Computed values

We ran PET-OMAD-S (machine-learned potential) on PbGe5SiC (#25) and found that its atomic volume is 20.8 Å^3/atom.
When erbium oxysulphide (#164) is calculated with SevenNet-0 (machine-learned potential), the E_form is -3.26 eV per atom.
We ran DFT-PBEsol on PbZr2Ba3O9 (#164) (remark: without LO-TO splitting) and found that its ω_max(Γ) is 772 cm-1.
When Bi2Na (#227) is calculated with WC (remark: doubtful), the E_form is -0.14 eV per atom.
When GaInBP3 (#44) is calculated with LMBJ, the CBM effective mass is 0.43 m₀.
We ran DFT-HSE06 on Sc6Mg2CO (#225) and found that its K_0 is 89 GPa.
We ran HSE12 on V2MnS4 (#2) (constrained to the MnCr2S4 lattice) and found that its net magnetic moment μ is 0.00 μ_B/atom.
We ran PBEsol+D3(BJ) on ZnMg3S2Se2 (#5) (remark: doubtful: it includes the strain energy of another functional's geometry) and found that its ΔE_mix vs. I-42d Mg2SSe and I-42d Zn2SSe is 10.21 meV atom⁻¹.
When AgCuZr6 (#200) is calculated with r²SCAN+SOC, the atomic volume is 20.7 Å^3/atom.
When BiAgCa (#216) is calculated with DFT-PBEsol (remark: without LO-TO splitting), the ω_max(Γ) is 170 cm-1.
We ran DFT (LDA) on MoNb2O8 (#1) (ε_biax = +1.6% in the (001) plane) and found that its atomic volume is 13.9 Å^3/atom.
When GaIn2Lu2N5 (#166) is calculated with MACE-MPA-0 (machine-learned potential), the atomic volume is 12.3 Å^3/atom.
We ran DFT-PBEsol on SrPb2Te3 (P-3m1) and found that its K_0 is 41 GPa.
We ran DFT-PBEsol on ZnPtHf4 (#123) and found that its bulk resistivity × MFP, basal plane is 12.87 10⁻¹⁶ Ω m², its ρλ along the c-axis is 18.17 10⁻¹⁶ Ω m², its ν_H is 0.317, its speed of sound (longitudinal, polycrystalline) is 3.880 km/s, its transverse sound velocity v_t of the polycrystalline aggregate is 2.010 km/s and its Debye temperature Θ_D from the average sound velocity is 251.3 K.
When Ca2ZnIn3 (Cm) is calculated with DFT-HSE06 (remark: doubtful: it includes the strain energy of another functional's geometry), the E_form is -0.43 eV per atom.
When trilithium tantalate (#121) (constrained to the Li3VO4 lattice) is calculated with AM05, the lowest ω_opt(Γ) (< 0 if imaginary) is 244.9 cm-1.
When Mg2SrH6 (#162) (ε_biax = -0.75% in the (11-20) plane) is calculated with DFT-r2SCAN (remark: without LO-TO splitting), the ω_max(Γ) is 1359 cm-1.
When Pt4S2Se5Te (#156) (ε_biax = +1.5% in the (0001) plane) is calculated with HSE06+D3(BJ), the atomic volume is 19.0 Å^3/atom.
We ran DFT-HSE06 on Ga2CuAsS2 (#119) (under uniaxial strain of -1% in the [100] direction) and found that its atomic volume is 20.2 Å^3/atom.
When Ca3La3AsP2S3 (Cm) is calculated with DFT-PBEsol, the atomic volume is 25.3 Å^3/atom.
When Mg2SnGeP4 (I-4) is calculated with DFT-PBEsol, the K_0 is 64 GPa.
When LiMgPdSn-type GaCoFeCr is calculated with DFT-r2SCAN (remark: doubtful: the cells may be in different spin or electronic states, so their differences needn't come from the stated change), the mean density of states in a window of roughly ±0.2 eV centred on E_F is 0.583 states/eV per atom, the avg. Fermi velocity v_F is 3.228 10⁵ m/s, the spin polarization around the Fermi energy is -25.36 % and the maximum local spin moment is 3.135 μ_B.
When MgCdZnO3 (P-3m1) (-2% uniaxial strain along [0001]) is calculated with r²SCAN-L, the strain energy E_s is 3.060 meV atom⁻¹ and the uniaxial stress (tension positive) is -4.601 GPa.
We ran HISS on Sn4In2Pd3Ni3 (#44) and found that its atomic volume is 18.5 Å^3/atom.